First-principles data

When Zr2PdAl3 [R-3m] is calculated with HISS (remark: without LO-TO splitting), the top zone-centre optical mode is 457 cm-1.
We ran GGA-PBEsol on SrZrSi2O7 [C2] ((001)-plane biaxial strain: +1%) (remark: without LO-TO splitting) and found that its top zone-centre optical mode is 949 cm-1.
When ordered GaAs0.4Sb0.6 [Imm2] (lattice parameters set to Al5As2Sb3 values) is calculated with GGA-PBEsol, the lowest optical phonon frequency at Γ (imaginary shown as negative) is 48.80 cm-1.
When ordered Hf0.5Zr0.5GeO4 [I-4m2] ((100)-plane biaxial strain: +3%) is calculated with HSE06+BSE, the index of refraction at 589 nm (excitons included) is 2.106.
We ran r2SCAN+rVV10 on YSc3Cu4 [P4/mmm] and found that its calculated bandgap is 0.00 eV.
We ran HISS on RbK4AuAs2 [R-3m] and found that its calculated bandgap is 1.70 eV.
When Cd2HgZn3S6 [P3m1] is calculated with vdW-DF-C09, the conduction-band effective mass is 0.12 m_0.
We ran GGA-PBEsol on InGeSb [P63mc] and found that its stiffness matrix element C33 is 64.76 GPa, its stiffness matrix element C44 is 25.62 GPa, its νH is 0.310, its longitudinal acoustic velocity (polycrystalline average) is 3.208 km/s, its transverse wave speed cT in a polycrystalline solid is 1.682 km/s and its Debye temperature from elastic wave velocities is 189.8 K.
We ran PET-MAD-S 1.6 (machine-learned potential) on Ca2ZnCdSi2 [C2/m] and found that its shear modulus (VRH average) is 39.53 GPa, its E_Hill is 95.42 GPa, its highest Γ-point phonon frequency of the simulation cell is 315.6 cm-1, its νH is 0.207, its longitudinal acoustic velocity (polycrystalline average) is 5.254 km/s and its transverse wave speed cT in a polycrystalline solid is 3.194 km/s.
When potassium hexachloroniobate(V) [R-3] (at 8 GPa) is calculated with GAM, the lowest optical phonon frequency at Γ (imaginary shown as negative) is 94.31 cm-1, the relative permittivity εr (electronic contribution, averaged over directions) is 4.616, the zero-frequency electronic refractive index (directional average) is 2.148 and the Δn (ne − no) is 0.001.
We ran rigid-ion Morse (force field) on LiScSn2O6 [R3] (remark: without LO-TO splitting) and found that its top zone-centre optical mode is 793 cm-1.
We ran TM on Zr2AgIn [Pmm2] (remark: doubtful: it includes the strain energy of another functional's geometry) and found that its formation energy is -0.19 eV per atom.